First-principles data

| formula | space group | case | method | remark | net spin on the atom (in its Voronoi cell) [electrons] |
|---|---|---|---|---|---|
| monoclinic ZrO2 | P21/c | Ga on Zr's site next to a vacancy of O, charge 0, spin 1/2, on the O site with 3 Zr at a mean 2.09 Å, about C1 symmetry, nucleus: Zr with 7 O at 2.06 to 2.29 Å, 3.4 Å from the atom with the most spin | DD-PBE0 on HSE06 geometries | this charge is never the stable one | 0.007 |